Relaxed structures from a DFT study of a regular Si-N bond near the interface of nitrided SiO2 on the polar faces of 4H-SiC

They can include metastable forms and reference structures, such as a clean host or a free molecule. Learned potentials proposed many of the starting structures, and made any amorphous part.

A reaction's end (C83H5N13O62Si122), relaxed in r2SCAN:
285
Lattice="11.0972 0 0 -0.4268 11.089 0 -0.4669 -0.38 26.8402" pbc="T T T"
C 8.001 0.683 0.559
C 2.038 2.059 0.72
C 3.284 7.288 0.707
C 0.206 7.944 0.692
C 10.138 2.934 0.809
C 6.34 6.513 0.753
N 5.014 1.374 0.929
C 1.219 5.055 0.867
N 8.38 8.78 0.894
N 5.412 9.563 0.875
N 2.456 10.247 0.948
N 10.552 10.967 0.905
N 7.103 3.602 0.975
N 4.201 4.281 0.976
N 9.254 5.819 1.012
Si 9.739 1.129 1.321
Si 5.029 7.85 1.285
Si 1.996 8.549 1.341
Si 10.051 9.285 1.305
Si 7.111 9.999 1.267
Si 1.585 0.323 1.365
Si 6.691 1.895 1.354
Si 3.767 2.586 1.369
Si 0.772 3.329 1.433
Si 8.785 4.13 1.438
Si 5.849 4.774 1.44
Si 2.949 5.512 1.431
Si 8.052 7.07 1.404
Si 4.146 10.754 1.368
Si -0.154 6.246 1.471
C 9.691 1.129 3.223
C 6.718 1.851 3.247
C 4.997 7.769 3.203
C 1.995 8.495 3.237
C 10.13 9.236 3.218
C 7.135 10.023 3.195
C 1.585 0.376 3.255
C 3.72 2.588 3.265
C 0.753 3.33 3.299
C 8.837 4.083 3.305
C 5.862 4.824 3.306
C 2.887 5.559 3.299
C -0.114 6.283 3.322
C 7.983 7.052 3.281
C 4.148 10.73 3.255
Si 6.282 0.136 3.884
Si 3.294 0.866 3.897
Si 0.307 1.601 3.892
Si 8.414 2.348 3.896
Si 5.434 3.085 3.903
Si 2.46 3.825 3.919
Si 10.553 4.557 3.928
Si 7.563 5.324 3.926
Si 4.589 6.059 3.909
Si 1.596 6.783 3.913
Si 9.694 7.534 3.909
Si 6.703 8.292 3.866
Si 3.715 9.002 3.869
Si 0.726 9.736 3.88
Si 8.843 10.482 3.854
C 6.282 0.134 5.786
C 3.296 0.87 5.792
C 0.307 1.604 5.784
C 8.418 2.347 5.789
C 5.439 3.089 5.793
C 2.454 3.83 5.802
C 10.555 4.565 5.807
C 7.563 5.321 5.807
C 4.586 6.059 5.797
C 1.593 6.787 5.803
C 9.693 7.533 5.797
C 6.7 8.278 5.775
C 3.717 9 5.777
C 0.732 9.733 5.779
C 8.842 10.476 5.761
Si 1.588 0.367 6.403
Si 9.696 1.106 6.399
Si 6.713 1.856 6.42
Si 3.734 2.596 6.415
Si 0.742 3.332 6.413
Si 8.839 4.08 6.411
Si 5.858 4.82 6.425
Si 2.882 5.56 6.42
Si -0.122 6.301 6.415
Si 7.984 7.046 6.422
Si 5 7.78 6.421
Si 2.013 8.51 6.425
Si 10.123 9.254 6.415
Si 7.134 9.995 6.41
Si 4.147 10.726 6.416
C 1.591 0.363 8.285
C 9.696 1.102 8.279
C 6.712 1.86 8.311
C 3.739 2.601 8.295
C 0.743 3.334 8.294
C 8.834 4.086 8.284
C 5.854 4.819 8.314
C 2.884 5.56 8.299
C -0.127 6.306 8.292
C 7.987 7.043 8.316
C 4.999 7.775 8.314
C 2.012 8.509 8.325
C 10.125 9.258 8.31
C 7.133 9.992 8.305
C 4.146 10.725 8.315
Si -0.11 -0.107 8.939
Si 7.993 0.627 8.939
Si 5.003 1.364 8.944
Si 2.041 2.077 8.893
Si 10.1 2.836 8.873
Si 7.137 3.59 8.941
Si 1.17 5.093 8.896
Si 9.274 5.803 8.937
Si 6.278 6.545 8.949
Si 8.418 8.77 8.944
Si 4.15 4.325 8.953
Si 3.294 7.277 8.961
Si 0.298 8.02 8.956
Si 5.426 9.493 8.951
Si 2.436 10.233 8.959
C 10.093 2.835 10.723
C -0.103 -0.098 10.846
C 7.995 0.632 10.837
C 4.999 1.365 10.84
C 2.051 2.067 10.756
C 7.144 3.596 10.836
C 1.171 5.105 10.758
C 9.278 5.8 10.84
C 6.281 6.544 10.845
C 8.421 8.778 10.84
C 4.153 4.327 10.863
C 3.286 7.27 10.87
C 0.286 8.017 10.867
C 5.42 9.483 10.853
C 2.43 10.228 10.872
Si 0.739 3.333 11.162
Si 9.716 1.143 11.445
Si 6.706 1.872 11.449
Si 8.872 4.063 11.445
Si 7.996 7.047 11.445
Si 1.596 0.394 11.51
Si 3.711 2.599 11.471
Si 5.871 4.821 11.486
Si 2.851 5.54 11.498
Si -0.114 6.275 11.496
Si 4.992 7.751 11.501
Si 1.991 8.495 11.496
Si 10.124 9.28 11.484
Si 7.126 9.998 11.463
Si 4.146 10.725 11.471
C 0.741 3.328 12.887
C 9.732 1.171 13.344
C 6.691 1.883 13.319
C 8.004 7.058 13.31
C 3.695 2.61 13.381
C 8.908 4.051 13.366
C 5.91 4.832 13.402
C 2.831 5.503 13.438
C 4.975 7.723 13.424
C 1.974 8.486 13.383
C 10.119 9.313 13.395
C 7.117 10.009 13.352
C 4.143 10.712 13.363
C 1.599 0.416 13.504
C -0.121 6.253 13.453
Si 0.365 1.838 13.911
Si 8.413 2.359 13.935
Si 2.22 3.736 13.902
Si -0.368 4.383 13.913
Si 7.669 5.331 13.934
Si 3.69 8.984 13.941
Si 6.262 0.16 13.958
Si 3.341 0.888 14.02
Si 5.429 3.127 13.999
Si 9.683 7.583 13.966
Si 6.705 8.263 13.982
Si 8.811 10.554 13.956
Si 4.558 5.964 14.065
Si 1.574 6.733 14.095
Si 0.724 9.745 14.081
C 0.741 3.3 15.209
O 7.959 5.453 15.55
H 6.718 8.256 15.463
O 3.646 0.969 15.646
O 8.396 2.195 15.576
O 3.494 8.946 15.565
O 8.561 10.742 15.593
N 6.309 0.411 15.703
O 4.558 5.683 15.707
N 9.512 7.778 15.678
N 5.382 3.105 15.761
N 0.742 9.433 15.831
N 1.64 6.8 15.876
Si 7.93 0.758 16.206
Si 5.066 1.467 16.307
H 0.726 3.274 16.298
Si 2.141 8.443 16.307
Si 8.996 6.322 16.441
Si 5.021 4.498 16.74
O 10.367 5.448 16.711
Si -0.618 8.78 16.708
Si 0.618 6.262 17.191
O 6.14 5.17 17.715
O 0.035 7.691 17.736
O 7.923 0.88 17.785
O 3.928 3.939 17.845
O 8.238 6.774 17.765
O 2.6 8.43 17.834
O 9.751 9.69 17.832
O 4.92 1.524 17.925
Si 6.883 6.351 18.525
O 1.159 5.664 18.622
O 5.96 7.678 18.674
O 0.299 0.644 18.807
Si 4.006 2.596 18.764
O 2.521 1.996 18.959
Si 10.017 10.477 19.214
Si 7.628 0.393 19.288
O 6.04 10.343 19.328
Si 2.482 8.86 19.372
O 2.098 10.43 19.389
Si 1.732 0.745 19.562
Si 5.551 8.834 19.734
O 9.018 -0.222 19.798
O 7.431 5.813 19.939
Si 0.677 6.391 20.034
O 3.963 8.773 20.004
O 10.133 6.234 20.126
O 1.439 7.846 20.102
O 7.409 1.739 20.153
O 4.621 2.805 20.236
O -0.368 9.813 20.55
Si 8.799 5.528 20.759
O 8.93 3.899 20.871
O 6.269 8.432 21.12
O 1.413 0.881 21.159
Si 7.918 2.718 21.351
O 1.175 5.667 21.399
Si 5.124 2.638 21.761
Si 0.21 10.686 21.815
O 6.548 3.408 21.904
O 7.573 10.456 22.145
O 5.441 1.105 22.195
O 8.55 6.137 22.227
O 8.64 1.848 22.519
Si 6.61 9.212 22.478
O 10.52 0.055 22.75
O 3.983 3.168 22.761
O 1.263 9.924 22.785
Si 8.967 0.331 22.997
Si 1.261 5.781 23.004
O 5.279 9.788 23.182
O 7.365 8.201 23.446
Si 5.283 0.213 23.536
O 1.773 4.352 23.533
Si 7.706 6.635 23.49
O 2.325 6.908 23.464
O 6.334 5.786 23.642
O -0.132 6.131 23.738
O 3.725 0.216 23.885
Si 3.153 3.699 24.031
Si 2.023 10.368 24.153
H 6.348 3.441 24.402
O 8.651 -0.036 24.562
O 4.56 7.386 24.74
O 6.166 0.755 24.8
O 4.091 4.798 24.755
Si 5.251 5.919 24.827
O 8.597 6.518 24.816
Si 2.954 7.535 24.807
O 2.51 9.061 24.939
H 6.018 3.29 25.045
O 1.501 0.155 25.115
O 2.666 2.558 25.074
Si 10.093 6.044 25.101
O -0.031 2.183 25.213
O 8.307 2.296 25.36
Si 7.631 0.8 25.523
O 9.951 4.461 25.465
Si 1.442 1.67 25.683
Si 9.743 2.897 25.83
O 2.491 6.715 26.137
O -0.316 7.139 26.122
O 6.099 5.86 26.197
H 0.793 4.683 26.617

A reaction's end (C83H5N13O62Si122), relaxed in r2SCAN:
285
Lattice="11.0972 0 0 -0.4268 11.089 0 -0.4669 -0.38 26.8402" pbc="T T T"
C 7.966 0.692 0.549
C 2.029 2.062 0.706
C 3.296 7.295 0.712
C 0.267 8.017 0.689
C 10.208 2.926 0.786
C 6.363 6.478 0.772
N 4.924 1.29 0.928
N 6.685 3.441 0.883
C 1.204 5.095 0.89
N 8.38 8.814 0.892
N 5.403 9.548 0.88
N 2.436 10.249 0.95
N 10.537 10.99 0.896
N 4.094 4.306 0.985
N 9.401 6.038 1.068
Si 8.961 4.303 1.241
Si 9.729 1.161 1.312
Si 5.039 7.84 1.299
Si 2.008 8.57 1.337
Si 10.057 9.313 1.297
Si 7.102 10.006 1.264
Si 1.568 0.334 1.359
Si 6.566 1.781 1.365
Si 3.729 2.575 1.362
Si 0.792 3.343 1.423
Si 8.083 7.115 1.417
Si 4.104 10.715 1.378
Si 5.717 4.779 1.468
Si 2.906 5.539 1.452
Si -0.071 6.359 1.516
C 1.572 0.386 3.249
C 9.678 1.147 3.207
C 6.689 1.853 3.234
C 8.809 4.12 3.174
C 4.994 7.771 3.214
C 1.995 8.505 3.241
C 10.123 9.253 3.213
C 7.123 10.034 3.193
C 3.704 2.591 3.26
C 0.747 3.346 3.29
C 5.841 4.819 3.306
C 2.877 5.577 3.318
C 7.973 7.077 3.287
C 4.135 10.722 3.266
C -0.092 6.319 3.356
Si 8.399 2.382 3.83
Si 8.832 10.5 3.845
Si 6.269 0.136 3.889
Si 3.281 0.868 3.896
Si 0.295 1.618 3.88
Si 5.412 3.083 3.902
Si 2.449 3.838 3.92
Si 10.538 4.579 3.886
Si 7.555 5.339 3.882
Si 4.578 6.067 3.92
Si 1.602 6.803 3.945
Si 9.69 7.553 3.914
Si 6.695 8.304 3.872
Si 3.708 9.004 3.881
Si 0.721 9.747 3.878
C 8.406 2.37 5.745
C 6.272 0.144 5.785
C 3.286 0.878 5.79
C 0.297 1.615 5.772
C 5.425 3.097 5.787
C 2.444 3.841 5.802
C 10.536 4.576 5.778
C 7.555 5.328 5.777
C 4.58 6.067 5.802
C 1.592 6.801 5.824
C 9.684 7.549 5.798
C 6.691 8.29 5.778
C 3.709 9.007 5.786
C 0.725 9.743 5.777
C 8.832 10.49 5.753
Si 1.576 0.378 6.398
Si 9.682 1.125 6.378
Si 6.707 1.869 6.405
Si 3.722 2.605 6.414
Si 0.727 3.344 6.399
Si 8.826 4.093 6.391
Si 5.854 4.827 6.415
Si 2.876 5.568 6.426
Si -0.133 6.31 6.407
Si 7.975 7.053 6.412
Si 4.993 7.789 6.426
Si 2.006 8.522 6.435
Si 10.113 9.268 6.412
Si 7.126 10.006 6.408
Si 4.138 10.735 6.417
C 1.58 0.373 8.28
C 9.684 1.115 8.264
C 6.706 1.87 8.299
C 3.73 2.61 8.292
C 0.731 3.346 8.283
C 8.824 4.096 8.27
C 5.848 4.827 8.307
C 2.877 5.568 8.303
C -0.137 6.313 8.286
C 7.977 7.049 8.308
C 4.99 7.783 8.316
C 2.003 8.521 8.331
C 10.115 9.268 8.307
C 7.124 10.001 8.303
C 4.137 10.734 8.314
Si -0.122 -0.096 8.931
Si 7.984 0.637 8.931
Si 4.997 1.373 8.938
Si 2.03 2.088 8.887
Si 10.089 2.846 8.862
Si 7.13 3.599 8.933
Si 1.16 5.102 8.892
Si 9.264 5.81 8.93
Si 6.271 6.551 8.946
Si 8.409 8.777 8.939
Si 5.418 9.502 8.949
Si 4.144 4.333 8.95
Si 3.286 7.286 8.963
Si 0.288 8.028 8.953
Si 2.426 10.245 8.959
C 2.042 2.076 10.75
C 10.084 2.843 10.715
C -0.113 -0.09 10.84
C 7.986 0.64 10.831
C 4.992 1.373 10.835
C 7.137 3.603 10.83
C 1.163 5.113 10.755
C 9.269 5.806 10.835
C 6.273 6.55 10.843
C 8.412 8.784 10.835
C 4.146 4.334 10.86
C 3.277 7.277 10.87
C 0.277 8.024 10.864
C 5.412 9.491 10.851
C 2.421 10.237 10.871
Si 0.729 3.341 11.157
Si 9.706 1.151 11.439
Si 6.699 1.879 11.444
Si 8.864 4.07 11.441
Si 7.988 7.053 11.442
Si 1.586 0.402 11.505
Si 3.703 2.606 11.466
Si 5.864 4.827 11.484
Si 2.844 5.546 11.496
Si -0.123 6.282 11.493
Si 4.985 7.757 11.5
Si 1.982 8.502 11.494
Si 10.115 9.287 11.48
Si 7.118 10.005 11.458
Si 4.138 10.733 11.467
C 0.732 3.334 12.882
C 9.724 1.177 13.34
C 6.683 1.889 13.315
C 7.997 7.063 13.309
C 7.11 10.014 13.347
C 3.687 2.616 13.377
C 8.9 4.055 13.363
C 5.904 4.837 13.4
C 2.825 5.508 13.437
C 4.968 7.728 13.424
C 1.966 8.492 13.38
C 10.111 9.318 13.392
C 4.135 10.718 13.359
C 1.59 0.422 13.499
C -0.129 6.258 13.451
Si 0.356 1.844 13.907
Si 8.405 2.363 13.934
Si 2.211 3.741 13.898
Si -0.376 4.388 13.909
Si 7.662 5.336 13.933
Si 3.683 8.99 13.938
Si 6.254 0.165 13.952
Si 3.332 0.893 14.014
Si 5.421 3.132 13.996
Si 9.675 7.589 13.966
Si 6.698 8.27 13.979
Si 8.803 10.559 13.952
Si 4.552 5.968 14.065
Si 1.567 6.738 14.092
Si 0.716 9.75 14.079
C 0.733 3.304 15.204
O 7.955 5.457 15.549
H 6.712 8.264 15.461
O 3.637 0.973 15.641
O 8.387 2.194 15.576
O 3.488 8.952 15.563
O 8.555 10.742 15.589
N 6.3 0.411 15.698
O 4.558 5.685 15.709
N 9.505 7.781 15.68
N 5.376 3.106 15.759
N 0.735 9.436 15.829
N 1.636 6.804 15.874
Si 7.922 0.756 16.203
Si 5.057 1.466 16.301
H 0.718 3.279 16.293
Si 2.135 8.448 16.304
Si 8.993 6.322 16.442
Si 5.018 4.497 16.742
O 10.366 5.449 16.709
Si -0.622 8.781 16.709
Si 0.617 6.263 17.191
O 6.136 5.161 17.724
O 0.031 7.691 17.736
O 7.912 0.863 17.783
O 3.921 3.933 17.842
O 8.237 6.763 17.772
O 2.591 8.436 17.833
O 9.756 9.695 17.837
O 4.91 1.516 17.919
Si 6.888 6.334 18.539
O 1.166 5.661 18.618
O 5.968 7.66 18.701
O 0.305 0.643 18.829
Si 4.007 2.592 18.765
O 2.526 1.994 18.993
Si 10.023 10.473 19.224
Si 7.629 0.379 19.29
O 6.048 10.322 19.344
Si 2.477 8.853 19.374
O 2.098 10.425 19.406
Si 1.736 0.739 19.589
O 9.023 -0.221 19.802
Si 5.547 8.819 19.753
O 7.446 5.793 19.951
Si 0.688 6.374 20.039
O 3.957 8.761 20.003
O 10.147 6.204 20.127
O 1.438 7.835 20.105
O 7.407 1.727 20.151
O 4.65 2.811 20.223
O -0.368 9.8 20.561
Si 8.815 5.503 20.768
O 8.937 3.874 20.885
O 1.412 0.86 21.188
O 6.227 8.412 21.156
Si 7.927 2.69 21.358
O 1.192 5.655 21.407
Si 5.139 2.605 21.746
Si 0.215 10.657 21.836
O 6.56 3.368 21.93
O 7.602 10.392 22.139
O 5.443 1.059 22.154
O 8.59 6.118 22.238
O 8.653 1.8 22.507
Si 6.613 9.178 22.509
O 3.986 3.108 22.746
O 10.528 0.01 22.785
O 1.273 9.889 22.798
Si 8.971 0.286 22.998
Si 1.296 5.779 23.012
O 5.322 9.794 23.257
Si 5.286 0.222 23.531
Si 7.752 6.594 23.514
O 2.365 6.908 23.455
O 7.348 8.144 23.464
O 1.835 4.365 23.553
O 6.418 5.687 23.684
O -0.085 6.131 23.762
O 3.725 0.21 23.864
Si 3.188 3.649 24.032
Si 2.043 10.343 24.159
O 8.606 -0.071 24.557
O 4.605 7.307 24.7
O 6.144 0.855 24.778
O 4.215 4.659 24.775
Si 5.303 5.85 24.831
O 8.651 6.526 24.836
Si 3.005 7.514 24.801
O 2.585 9.049 24.938
O 1.516 0.118 25.127
O 2.666 2.516 25.062
Si 10.145 6.052 25.134
O -0.037 2.15 25.168
O 8.306 2.286 25.331
Si 7.612 0.801 25.507
O 10.01 4.457 25.467
Si 1.43 1.645 25.669
Si 9.754 2.891 25.813
O 2.552 6.692 26.134
O -0.249 7.166 26.131
O 6.119 5.813 26.221
H 0.795 4.738 26.641
H 6.326 3.161 26.715
H 7.892 4.054 26.754

A reaction's end (C83H5N13O62Si122), relaxed in HSE06:
285
Lattice="11.0972 0 0 -0.4268 11.089 0 -0.4669 -0.38 26.8402" pbc="T T T"
C 8.005 0.682 0.572
C 2.044 2.06 0.736
C 3.286 7.289 0.716
C 0.203 7.939 0.699
C 10.14 2.933 0.831
C 6.336 6.515 0.761
C 1.219 5.055 0.888
N 8.38 8.78 0.917
N 5.412 9.562 0.9
N 10.554 10.965 0.926
N 5.016 1.373 0.953
N 7.104 3.602 0.997
N 4.202 4.281 0.999
N 9.252 5.818 1.036
N 2.457 10.245 0.97
Si 9.741 1.126 1.338
Si 5.028 7.851 1.308
Si 10.051 9.283 1.323
Si 7.111 9.998 1.287
Si 1.587 0.321 1.381
Si 6.693 1.894 1.372
Si 3.771 2.586 1.391
Si 2.951 5.513 1.449
Si 8.049 7.07 1.422
Si 1.994 8.547 1.356
Si 4.147 10.754 1.391
Si 0.775 3.328 1.451
Si 8.784 4.13 1.459
Si 5.85 4.774 1.458
Si -0.157 6.245 1.49
C 9.691 1.128 3.237
C 4.996 7.769 3.22
C 1.994 8.494 3.25
C 10.13 9.235 3.231
C 7.135 10.023 3.21
C 1.585 0.376 3.269
C 6.719 1.85 3.262
C 3.721 2.588 3.282
C 0.754 3.33 3.315
C 8.838 4.083 3.322
C 5.863 4.825 3.321
C 2.888 5.56 3.314
C -0.115 6.283 3.339
C 7.981 7.052 3.296
C 4.148 10.729 3.273
Si 6.282 0.136 3.897
Si 3.293 0.866 3.91
Si 0.307 1.6 3.904
Si 8.414 2.347 3.908
Si 5.435 3.085 3.915
Si 2.461 3.825 3.931
Si 10.554 4.556 3.94
Si 7.563 5.324 3.939
Si 4.589 6.059 3.922
Si 1.595 6.783 3.925
Si 9.693 7.534 3.921
Si 6.702 8.293 3.878
Si 3.713 9.002 3.882
Si 0.726 9.736 3.891
Si 8.843 10.482 3.865
C 6.281 0.134 5.795
C 3.296 0.869 5.801
C 0.306 1.603 5.792
C 8.418 2.346 5.798
C 5.439 3.089 5.801
C 2.454 3.83 5.811
C 10.555 4.565 5.816
C 7.563 5.321 5.816
C 4.586 6.059 5.806
C 1.593 6.787 5.812
C 9.692 7.533 5.805
C 6.699 8.278 5.784
C 3.715 9 5.786
C 0.732 9.732 5.786
C 8.841 10.475 5.768
Si 1.587 0.366 6.408
Si 9.695 1.105 6.403
Si 6.713 1.856 6.426
Si 3.734 2.596 6.42
Si 0.742 3.331 6.418
Si 8.838 4.08 6.415
Si 5.857 4.82 6.431
Si 2.882 5.56 6.425
Si -0.123 6.301 6.419
Si 7.983 7.047 6.428
Si 4.999 7.78 6.427
Si 2.012 8.51 6.432
Si 10.122 9.254 6.42
Si 7.133 9.994 6.416
Si 4.146 10.725 6.422
C 1.589 0.361 8.286
C 9.695 1.1 8.28
C 6.711 1.859 8.313
C 3.739 2.601 8.297
C 0.742 3.334 8.298
C 8.832 4.086 8.286
C 5.853 4.819 8.317
C 2.884 5.56 8.301
C -0.128 6.307 8.293
C 7.986 7.043 8.319
C 4.997 7.775 8.317
C 2.01 8.508 8.328
C 10.124 9.258 8.312
C 7.131 9.992 8.308
C 4.144 10.724 8.317
Si -0.111 -0.108 8.939
Si 7.991 0.626 8.938
Si 5.002 1.363 8.944
Si 2.041 2.075 8.891
Si 10.097 2.835 8.869
Si 7.136 3.59 8.94
Si 1.169 5.094 8.893
Si 9.273 5.802 8.937
Si 6.277 6.544 8.949
Si 8.417 8.77 8.944
Si 4.149 4.324 8.953
Si 3.293 7.277 8.962
Si 0.296 8.019 8.956
Si 5.425 9.492 8.951
Si 2.435 10.233 8.96
C 2.051 2.065 10.75
C 10.089 2.833 10.716
C -0.104 -0.098 10.842
C 7.993 0.632 10.833
C 4.997 1.364 10.836
C 7.143 3.596 10.832
C 1.17 5.107 10.752
C 9.277 5.799 10.836
C 6.279 6.543 10.842
C 8.419 8.778 10.835
C 5.418 9.482 10.849
C 4.152 4.327 10.86
C 3.284 7.268 10.866
C 0.283 8.016 10.863
C 2.427 10.227 10.869
Si 0.737 3.333 11.143
Si 9.714 1.142 11.437
Si 6.704 1.872 11.441
Si 8.871 4.062 11.438
Si 7.995 7.047 11.436
Si 1.595 0.394 11.505
Si 3.709 2.599 11.464
Si 5.87 4.82 11.481
Si 2.849 5.539 11.493
Si -0.116 6.274 11.491
Si 4.99 7.749 11.495
Si 1.989 8.493 11.488
Si 10.122 9.28 11.477
Si 7.123 9.998 11.455
Si 4.144 10.724 11.464
C 0.739 3.327 12.866
C 9.731 1.171 13.334
C 6.687 1.884 13.309
C 8.003 7.059 13.299
C 7.113 10.009 13.34
C 3.691 2.612 13.371
C 8.908 4.049 13.354
C 5.91 4.831 13.393
C 2.828 5.5 13.429
C -0.124 6.25 13.442
C 4.972 7.72 13.415
C 1.971 8.483 13.372
C 10.115 9.313 13.385
C 4.14 10.711 13.352
C 1.596 0.416 13.491
Si 6.258 0.162 13.944
Si 0.362 1.84 13.89
Si 8.411 2.358 13.921
Si 2.214 3.734 13.883
Si -0.369 4.38 13.894
Si 7.671 5.331 13.92
Si 3.687 8.981 13.928
Si 8.805 10.555 13.944
Si 3.339 0.888 14.005
Si 5.425 3.127 13.989
Si 9.682 7.582 13.953
Si 6.704 8.263 13.967
Si 4.556 5.959 14.055
Si 1.57 6.731 14.084
Si 0.722 9.743 14.066
C 0.738 3.298 15.179
H 6.719 8.259 15.447
O 7.969 5.455 15.532
O 3.488 8.94 15.549
O 3.645 0.971 15.627
O 8.393 2.194 15.559
O 8.55 10.744 15.576
N 6.303 0.416 15.685
N 5.377 3.105 15.749
O 4.553 5.673 15.694
N 9.513 7.778 15.665
N 0.74 9.428 15.81
N 1.635 6.797 15.863
Si 7.923 0.761 16.186
Si 5.061 1.469 16.289
H 0.721 3.27 16.267
Si 2.133 8.439 16.285
Si 8.999 6.322 16.426
Si 5.021 4.496 16.732
O 10.369 5.448 16.695
Si -0.613 8.777 16.69
Si 0.614 6.263 17.179
O 6.138 5.176 17.7
O 8.235 6.77 17.746
O 0.033 7.689 17.719
O 7.913 0.882 17.764
O 3.94 3.935 17.845
O 2.585 8.44 17.813
O 9.781 9.698 17.817
O 4.912 1.521 17.905
Si 6.886 6.349 18.514
O 1.151 5.666 18.612
O 5.968 7.674 18.675
O 0.293 0.659 18.807
Si 4.005 2.587 18.754
O 2.52 1.992 18.941
Si 10.022 10.482 19.203
Si 7.626 0.384 19.263
O 6.037 10.338 19.303
Si 2.473 8.862 19.351
O 2.084 10.429 19.38
Si 1.729 0.748 19.554
Si 5.545 8.836 19.721
O 9.01 -0.242 19.763
O 7.441 5.811 19.924
Si 0.674 6.392 20.026
O 3.956 8.774 19.972
O 7.413 1.721 20.14
O 10.135 6.221 20.125
O 1.432 7.847 20.081
O 4.611 2.774 20.232
O -0.369 9.837 20.551
Si 8.8 5.513 20.748
O 8.922 3.884 20.847
O 1.419 0.893 21.149
O 6.244 8.454 21.118
Si 7.913 2.707 21.332
O 1.173 5.688 21.401
Si 5.121 2.624 21.755
Si 0.211 10.709 21.813
O 6.543 3.395 21.879
O 7.6 10.448 22.135
O 5.442 1.099 22.21
O 8.55 6.1 22.224
O 8.628 1.848 22.51
Si 6.627 9.216 22.472
O 10.524 0.086 22.747
O 3.992 3.16 22.761
O 1.259 9.953 22.79
Si 8.969 0.338 22.994
Si 1.263 5.779 23.006
O 5.321 9.798 23.21
O 7.394 8.19 23.41
O 1.789 4.348 23.508
Si 7.72 6.625 23.483
O 2.319 6.903 23.48
Si 5.298 0.213 23.555
O 6.342 5.794 23.659
O -0.12 6.112 23.76
O 3.743 0.196 23.903
Si 3.162 3.7 24.025
Si 2.023 10.373 24.161
H 6.372 3.472 24.418
O 8.644 -0.028 24.554
O 4.099 4.799 24.747
O 4.553 7.388 24.73
O 6.171 0.772 24.817
Si 5.25 5.926 24.833
O 8.61 6.52 24.808
Si 2.95 7.535 24.816
O 2.487 9.055 24.939
O 1.515 0.169 25.125
O 2.667 2.571 25.077
H 6.063 3.319 25.072
Si 10.098 6.042 25.117
O -0.02 2.197 25.239
O 8.323 2.293 25.378
Si 7.638 0.803 25.532
O 9.95 4.465 25.496
Si 1.452 1.681 25.697
Si 9.751 2.901 25.855
O -0.323 7.134 26.148
O 6.074 5.879 26.215
O 2.512 6.727 26.159
H 0.789 4.683 26.639
